[HSE] trigonal PdF3 (palladium trifluoride) [P321], (10-10) surface, film thickness 6.3 Å (remark: doubtful: it includes the strain energy of another functional's geometry): surface energy γ = 0.17 J/m2
[MACE-MPA-0 (machine-learned potential)] (110) cubic HfRhCuAl surface [F-43m], film thickness 4.4 Å: surface energy γ = 1.48 J/m2
[r²SCAN] (110) tetragonal RuIrCuAl surface [P4mm], film thickness 10.1 Å: surface energy γ = 2.18 J/m2
[PET-OMat-S (machine-learned potential)] (100) tetragonal Y2Ag2Sn surface [P4/mbm], film thickness 11.4 Å: surface energy γ = 0.83 J/m2
[GGA-PBEsol] (001) wolframite-type gallium tantalate surface, film thickness 7.4 Å: surface energy γ = 1.54 J/m2
[MS0] (001) monoclinic Ag5Al6 surface [C2/m], film thickness 13.3 Å (remark: doubtful: it includes the strain energy of another functional's geometry): surface energy γ = 1.17 J/m2
[TM] (001) orthorhombic Ti3MoRh surface [Cmcm], film thickness 8.8 Å (remark: doubtful: it includes the strain energy of another functional's geometry): surface energy γ = 2.53 J/m2
[r²SCAN] (10-11) rhombohedral Hf4C3 surface [R-3m], film thickness 5.6 Å: surface energy γ = 3.28 J/m2
[DFT-LDA] ScHfRhZn [P4mm], (110) surface, 4.6 Å film: surface energy γ = 1.95 J/m2
[HSE12s+SOC] (100) monoclinic Cu2HfS3 surface [P2_1/m], film thickness 6.0 Å (remark: doubtful: it includes the strain energy of another functional's geometry): surface energy γ = 0.26 J/m2
[PET-OMat-S (machine-learned potential)] (11-20) rhombohedral In2AuCoSb2 surface [R-3m], film thickness 4.4 Å: surface energy γ = 0.55 J/m2
[r²SCAN] (110) tetragonal Ta8Ir surface [I4/mmm], film thickness 13.7 Å: surface energy γ = 2.85 J/m2
[HSE] (100) orthorhombic Pt2Cu surface [Pnma], film thickness 7.6 Å (remark: doubtful: it includes the strain energy of another functional's geometry): surface energy γ = 1.98 J/m2
[BEEF-vdW] (001) orthorhombic HfTi2GeO8 surface [Immm], film thickness 9.8 Å (remark: doubtful: it includes the strain energy of another functional's geometry): surface energy γ = 0.81 J/m2
[PET-OMAD-S (machine-learned potential)] (11-20) trigonal Sc2AuGa3 surface [P3m1], film thickness 6.5 Å: surface energy γ = 1.38 J/m2
[PET-OMat-S (machine-learned potential)] BaCa2Br6 [P-31m], (11-20) surface, 11.0 Å film: surface energy γ = 0.20 J/m2
[GGA-PBEsol] Zr3Ti3GeSi2 [P-62m], (10-10) surface, 6.1 Å film: surface energy γ = 2.59 J/m2
[HSE] (10-10) trigonal CdZn2Se3 surface [P31m], film thickness 6.1 Å: surface energy γ = 0.32 J/m2
[HSE] (010) orthorhombic Sc6Ir5Pt surface [Cmmm], film thickness 6.6 Å (remark: doubtful: it includes the strain energy of another functional's geometry): surface energy γ = 2.09 J/m2
[r²SCAN] (001) orthorhombic SnSeTe surface [Pnma], film thickness 8.8 Å (remark: doubtful: it includes the strain energy of another functional's geometry): surface energy γ = 0.15 J/m2
[GGA-PBEsol] monoclinic SrTa2O6 (strontium metatantalate) [C2/m], (010) surface, film thickness 7.7 Å: surface energy γ = 0.89 J/m2
[r²SCAN] (110) tetragonal V5WRu4 surface [P4/mmm], film thickness 8.5 Å: surface energy γ = 2.73 J/m2
[r2SCAN+D3(BJ)+SOC] (001) cubic SrPtGe surface [P2_13], film thickness 9.9 Å: surface energy γ = 1.30 J/m2
[PET-MAD-S 1.6 (machine-learned potential)] (110) tetragonal Ag4Sn surface [I4/m], film thickness 13.8 Å: surface energy γ = 0.98 J/m2